Computed values

- ordered BaZr0.5Ti0.5O3 in P4mm, +3% (110) biaxial strain, out-of-plane dimension fixed: rigid-ion Morse (force field) (remark: doubtful) strain energy per atom 29.21 meV atom⁻¹, mean in-plane stress σ∥ (positive = tensile) 10.44 GPa
- Al5Cu6 in C2/c, +1% biaxial strain parallel to (001): PET-OMAD-S (machine-learned potential) strain energy per atom 1.026 meV atom⁻¹, mean in-plane stress σ∥ (positive = tensile) 1.163 GPa